When a near-interface Si dangling bond with two C and one N back-bonds at nitrided SiO₂ on 4H-SiC(112̄0) (0.6 Å into the 4H-SiC from interface 1, total charge 0, reaction: Si-H + HF → Si-F + H2) is calculated with r2SCAN + transition-state theory with a kT/h prefactor (remark: one path at one site in one model; not checked against measurements), the log10 kf (kf in s⁻¹, ZPE-corrected) at 125 °C is -0.7 and the log10 kf (kf in s⁻¹, ZPE-corrected) at 400 °C is 5.1.
We ran HISS + transition-state theory with a kT/h prefactor on regular Si–Si bond near the Si(001)/SiO₂ interface (0.2 Å into the amorphous SiO2 from interface 2, total charge +1, reaction: Si-H-Si → Si-Si + H on a nearby anion) (remark: one path at one site in one model; not checked against measurements) and found that its log10 kf (kf in s⁻¹, ZPE-corrected) at 125 °C is -8.6 and its log10 kf (kf in s⁻¹, ZPE-corrected) at 400 °C is 0.4.